## bare W(110) surface relative to amorphous SiO2 with 4.1 OH nm⁻², initial uptake of (cyclopentadienyl)tris(dimethylamido)hafnium after the inhibitor acetic acid (100 Pa; a layer with a one-molecule gap in each cell wherever it stays), under 10 Pa of precursor
transition-state theory on optB88-vdW//r2SCAN+rVV10 (no better than guessing on published processes) results
remark: r2SCAN+rVV10 missed its lab check on sticking probabilities; first steps on ideal surfaces, not a film's selectivity; one patch of a glass that a learned potential made; the slab has a lower form; this approach missed its lab check on selectivity; uptake on SiO2 is rough; uptake on W(110) may be too low
base-10 logarithm of the uptake rate on W(110) relative to SiO2 at 150 °C: -29.2